{"formula": "La3ScNi4", "sg": "Pm", "xc": "DFT (r2SCAN)", "net magnetic moment [μB per atom]": 0.00}